Computed values

[r²SCAN] cubic La2Pt3Y2 [I213, cubic]: optical dielectric constant (real part, 633 nm) = -10, imaginary part of the dielectric function at 633 nm = 17
[r²SCAN+U] Li5Mn2CrO8 [C2/m]: separation of the two highest valence bands in the VBM spin channel = 0.63 eV
[r²SCAN] tetragonal Ga3Ge [P4/mmm, tetragonal]: Ge 4p orbital occupancy per atom = 2.3, occupied Ge 4p band centre relative to EF = -3.81 eV
[r²SCAN+U+rVV10] trigonal HfI6V [P-31m, trigonal]: separation of the two highest valence bands in the VBM spin channel = 0.00 eV
[r²SCAN] tetragonal AgRh2Y3 [P4/mmm, tetragonal]: volume-normalized absorption cross section of a small nanosphere in water (400–700 nm) = 25 μm²/μm³, volume-normalized absorption cross section of a small nanosphere in water (700–1350 nm) = 7.0 μm²/μm³
[HSE] CsRb2CdF6 [P-1]: maximum absolute local magnetic moment on F (atomic-sphere integration) = 0.24 μB, maximum absolute local magnetic moment on Cd (atomic-sphere integration) = 0.22 μB
[r²SCAN] monoclinic Ag2GaSr2 [C2/m, monoclinic]: volume-normalized absorption cross section of a small nanosphere in water (400–700 nm) = 31 μm²/μm³, volume-normalized absorption cross section of a small nanosphere in water (700–1350 nm) = 6.3 μm²/μm³
[r²SCAN] tetragonal LaRuSc [P4/nmm, tetragonal]: bare conduction-electron plasma energy Ep = 2.88 eV, minimum principal-axis bare plasma energy ħω_p,min = 2.58 eV, position of the lowest plasmon resonance = 9.85 eV, solar absorptance of an opaque sample = 47 %, daylight transmittance of a 10 nm film = 21 %, spectral extent of optical hyperbolicity = 0.00 eV
[r²SCAN] orthorhombic CaMg5Rh6 [Immm, orthorhombic]: bare conduction-electron plasma energy Ep = 5.60 eV, minimum principal-axis bare plasma energy ħω_p,min = 5.37 eV, position of the lowest plasmon resonance = 14.73 eV, plasmonic FOM (−Re ε/Im ε) at 633 nm = 0.49, solar absorptance of an opaque sample = 32 %, daylight transmittance of a 10 nm film = 36 %
[r²SCAN+rVV10] monoclinic Br4IK2Rb [C2/c, monoclinic]: Rb-site Vzz = -5.18 ×10²¹ V/m², electric field gradient asymmetry η at the rubidium nucleus = 0.71, Rb quadrupolar coupling constant CQ (absolute value) = 16.7 MHz, frequency of the uppermost Rb NQR line = 9.05 MHz, I-site Vzz = 179 ×10²¹ V/m², electric field gradient asymmetry η at the iodine nucleus = 0.01
[r²SCAN+rVV10] rhombohedral Ag2Cl6Re [R-3, rhombohedral]: rigidity modulus = 8.4 GPa, E = 22.9 GPa, Poisson ratio = 0.37, mass per unit volume = 5.04 g/cm^3, hydrostatic bulk modulus = 28.1 GPa, A^U = 0.48
[r²SCAN] triclinic BaCuO8Se2 [P-1, triclinic]: separation of the two highest valence bands in the VBM spin channel = 0.57 eV
[r²SCAN] HfZrAs2S2 [Imm2]: interband ε2 at 0.5 eV = 14, interband ε2 at 0.75 eV = 10, interband ε2 at 1 eV = 9.1, interband ε2 at 1.25 eV = 7.9, interband ε2 at 1.5 eV = 8.2, interband ε2 at 2 eV = 20
[r²SCAN+U] CrPaTiO6 [P-31c]: local magnetic moment on Cr = 2.52 μB
[r²SCAN] tetragonal Al2BaIrZn [P4/mmm, tetragonal]: ρλ figure of merit along the worst transport axis = 29.8 ×10⁻¹⁶ Ω m², transport spin polarisation = 15 %
[r²SCAN+rVV10] C14H14Cl2N4Pb [P2/c]: CBM effective mass = 16.00 m_e